Relaxed structures from a DFT study of a free-standing 1.22 nm thick (112) film of Pt2Si (I4/mmm); 6 atomic layers

They can include metastable forms, forms that only their symmetry keeps from distorting, and reference structures, such as a clean host or a free molecule. Many lattices were held, and may come from another functional.

A film (12 Pt and 6 Si atoms), relaxed in PBEsol:
18
Lattice="4.0832 0 0 0 5.5815 0 0 0 25.2" pbc="T T F"
Si 2.377 2.791 7.552
Pt 0.336 1.451 7.687
Pt 0.336 4.13 7.687
Si 0.336 0 9.572
Pt 2.378 1.383 9.618
Pt 2.378 4.199 9.618
Pt 0.335 1.396 11.605
Si 2.377 2.791 11.58
Pt 0.335 4.186 11.605
Si 0.335 0 13.62
Pt 2.377 1.395 13.595
Pt 2.377 4.186 13.595
Pt 0.335 1.408 15.582
Si 2.377 2.791 15.628
Pt 0.335 4.174 15.582
Pt 2.376 1.34 17.513
Pt 2.376 4.242 17.513
Si 0.335 0 17.648

A film (12 Pt and 6 Si atoms), relaxed in r2SCAN:
18
Lattice="4.0832 0 0 0 5.5815 0 0 0 25.2" pbc="T T F"
Si 2.377 2.791 7.527
Pt 0.336 1.447 7.643
Pt 0.336 4.135 7.643
Si 0.336 0 9.542
Pt 2.377 1.384 9.597
Pt 2.377 4.198 9.597
Pt 0.336 1.393 11.597
Si 2.377 2.791 11.573
Pt 0.336 4.188 11.597
Si 0.336 0 13.627
Pt 2.377 1.397 13.603
Pt 2.377 4.184 13.603
Pt 0.335 1.407 15.603
Pt 0.335 4.175 15.603
Si 2.377 2.791 15.658
Pt 2.377 1.344 17.557
Pt 2.377 4.237 17.557
Si 0.335 0 17.673
